monoclinic hafnium(IV) oxide (P2₁/c, no. 14), Hf monovacancy, charge -3, spin 1/2, about C1 symmetry, nucleus: Hf with 7 O at 2.05 to 2.25 Å, 4.05 Å from the atom with the most spin
functional: DD-PBE0 on HSE06 geometries
remark: this charge is never the stable one; the isotropic part lacks core polarization
isotropic hyperfine coupling constant of ¹⁷⁷Hf: 11.8 MHz
¹⁷⁷Hf anisotropic hyperfine parameter b (A∥ = a + 2b): 2.56 MHz